First-principles data

compound	space group	case	theory	remark	result
the first transition state in the aqueous cleavage of the B-O bond of B(OH)F-OSi(OH)3 (a cluster model of borosilicate glass) by water (helped by H3PO4)	-	3 further explicit waters, etchant at 1 mol/L, associative path; at this point: B-O forms	ωB97M-V/SMD//B3LYP-D4	-	Wiberg bond index of the B–O bond to the leaving group 0.92; intrinsic atomic orbital partial charge on the central boron atom 0.99 e; IAO charge q(O) of the leaving atom -0.88 e; WBI of the forming B–O bond 0.28
bare Ru(0001) versus amorphous SiO2 with 4.1 OH per nm²	-	initial uptake of tricarbonyl(trimethylenemethane)ruthenium after the inhibitor butylamine (100 Pa; a full layer wherever it stays), precursor at 10 Pa	transition-state theory on r2SCAN+rVV10 (no better than guessing on published processes)	this method missed its lab check on sticking probabilities; first steps on ideal surfaces, not a film's selectivity; one patch of a glass that a learned potential made; the limits are for a further step that takes 1 s or no time; the reference surface relaxed to a lower form; the slab has a lower form; this approach missed its lab check on selectivity; uptake on Ru(0001) is rough	lower bound on the orders of magnitude by which uptake is faster on Ru(0001) than on SiO₂ at 250 °C 5.3; lower bound on the orders of magnitude by which uptake is faster on Ru(0001) than on SiO₂ at 350 °C 4.5; upper limit of log10 of the uptake rate on Ru(0001) over that on SiO₂ at 250 °C 6.8; upper limit of log10 of the uptake rate on Ru(0001) over that on SiO₂ at 350 °C 7.8
In-Ga-Zn oxide (amorphous, 1:1:2 metal atomic ratio)	-	O atom (bonded to 1 In, 1 Ga and 2 Zn; 3.75 Å from the defect) at an O vacancy (charge +2; the missing O was bonded to 2 In and 1 Ga; nearest metals In at 2.2 Å, Ga at 2.5 Å, In at 2.5 Å, Zn at 3.4 Å and In at 3.9 Å)	HSE06 on r2SCAN geometries	such values missed their lab check; a learned potential made the glass; includes a lasting rearrangement of the glass	¹⁷O quadrupolar coupling constant C_Q -2.12 MHz
α-quartz SiO2	P3221	Cr on Si's site, net spin 3 μB at charge -1 and 4 μB at charge -2, in a metastable form at charge -2	HISS	such values missed their lab check	vertical photoionization energy for electron emission from charge state -2 2.71 eV; vertical emission energy for radiative hole capture at charge state -2 6.26 eV
Ga₂O₃ (amorphous)	-	O atom (of a hydroxyl; neighbours Ga at 1.84 Å (which has 4 O), Ga at 1.87 Å (5 O); H at 1.006 Å; 1.01 Å from the defect) at interstitial H (charge +1; as a hydroxyl; nearest metals Ga at 2.3 Å, Ga at 2.4 Å, Ga at 2.4 Å, Ga at 2.8 Å and Ga at 3.0 Å)	LAK ΔSCF on r2SCAN geometries	a learned potential made the glass; without the cell's charged background, about 0.2 eV higher per unit of positive charge	core-electron binding energy shift ΔCEBE of O 1s from the O mean in the defect-free film 1.51 eV
Nb	#229	freestanding 1.83 nm thick membrane with (100) surface orientation, made, 11 monolayers	r2SCAN	-	N(EF) 1.10 states/(eV atom)
a free-standing (111) film of 5 cation layers cut from polar orthorhombic (Pca21) ZrO2	-	polar axis c, 1×2 cell, with 1 × (O²⁻ added on the positive face and O²⁻ taken off on the negative face) per 92 Å² cell	one-shot HSE06 on r2SCAN+rVV10 orbitals and geometries	this method missed its lab check; the k-mesh can miss a band edge	IE from the bulk valence band edge (P⁺ face) 8.12 eV; ionisation energy from the bulk band edge (polarisation's negative face) 7.84 eV
Si(100)-(2×1), with one H on each dimer atom	-	reaction Si-H* + SiMe3(NHSiMe3) → Si-SiMe3* + SiMe3(NH2) (ligand exchange on a hydrogen-ended surface), 1.18 nm² cell	HSE06-D3(BJ)//r2SCAN+rVV10	not checked against measurements	energy barrier relative to the adsorbed reactants 1.48 eV; TS energy relative to isolated reactants 0.84 eV; ΔE‡_rev (adsorbed products → TS) 1.26 eV; overall energy barrier including desorption (largest rise from any state to a subsequent one) 1.48 eV
4H-SiC	-	missing carbon atom adjacent to arsenic incorporated on the silicon sublattice, 4H polytype, charge +2, spin 1/2, on the hexagonal site of C and the hexagonal site of Si, about C3v symmetry, nucleus: C with 4 Si at 1.88 to 1.89 Å, 4.78 Å from the atom with the most spin, mean of 3 alike	HSE06	-	A_iso(¹³C) 5.99 MHz; anisotropic ¹³C HFC A_aniso (A∥ = A_iso + 2A_aniso) 1.10 MHz; Voronoi spin population of the atom 0.010 electrons; l = 0 projected spin population in the atom's PAW sphere 0.001 electrons; integrated p spin density inside the atomic PAW sphere 0.005 electrons
clean Co(0001) surface	-	Cl atom (in Cl2MoO; bonded to Mo) of reacted MoOCl4 (split into Cl2MoO (on Co) and 2 × Cl (on Co)), at a coverage of 1.19/nm²	RPBE ΔSCF on r2SCAN+rVV10 geometries	not checked against measurements; other products may be lower	Cl 2p3/2 binding energy shift relative to Cl bonded to Mo in gas-phase MoOCl₄ (work function of the adsorbate-free surface added) -2.66 eV
aqueous conversion of [Cu(H2NSO3)(H2O)5]⁺ (octahedral, doublet, ligand bound by 1 amide N) to [Cu(H2NSO3)(H2O)4]⁺ (square pyramidal, doublet, ligand bound by 1 amide N)	-	balanced by liquid water; ligand, in any protonation state: sulfamate	r2SCAN-D4/SMD//B3LYP-D4 with no outer waters	not checked against measurements	standard Gibbs energy difference (products − reactants) at 25 °C 4.7 kJ/mol
β-Si₃N₄(0001) functionalized with NH₂ at 6.0/nm² and NH at 6.0/nm²	-	band of the antisymmetric Mo-F stretch of F bonded to Mo (mixed with the motion of the slab's own bonds; wag of NH2 bonded to Si; one mode per cell) at the reacting site after the step N-H* + MoF6 → N-MoF5* + HF, lateral cell size 1.5 nm²	r2SCAN+rVV10	not checked against measurements; the product may have lower forms; less sure, as it couples to atoms that were held	surface-normal component of the infrared intensity per cell 6.1 km/mol
Fd-3m Ge_(1−x)In_x with x = 1.85% (8.1×10²⁰ substitutional In atoms per cm³)	-	neutral dopants in a periodic supercell, undoped r2SCAN lattice parameters, without SOC, CBM taken at L	TASK on r2SCAN geometries	not checked against measurements	energy of the Γ valley above the CBM (undoped) -0.077 eV; Gamma-valley energy shift with respect to the CB edge due to doping 0.004 eV; energy separation of the Δ valley at 0.81 ΓX from the conduction band edge in the undoped material 0.439 eV; Δ(E_valley − Ec), doped minus undoped, for the CB valley at 0.81 of Γ→X -0.021 eV
OH⁻ + TiCl₂(OH) fragmentation channel in DEA to gaseous TiCl₂(OH)₂	-	-	B2GP-PLYP-D3(BJ)//ωB97X-D3(BJ)	not checked against measurements	thermochemical threshold at 0 K 2.73 eV
dissociation of Mo((CH₃)₃CNH₂)(NH₂)* into Mo(NH₂)* and (CH₃)₃CNH₂* on Mo/N-terminated β-Mo₂N(001)	-	-	RPBE//rev-vdW-DF2	this method puts whole depositions too far uphill	surface reaction energy ΔE, each adsorbate in its own cell 0.45 eV
the aqueous reaction HOOCCOOH + Sn(OH)3(OIn(OH)2(H2O)) → Sn(OH)3(OC(O)(C(O)(OH))) + In(OH)3(H2O)	-	undissociated molecules at 1 mol/L in pure water, no explicit solvent	ωB97M-V/SMD//B3LYP-D4	checked against only a few measurements	reaction free energy at 25 °C -3.9 kJ/mol; change in electronic energy on reaction 12.0 kJ/mol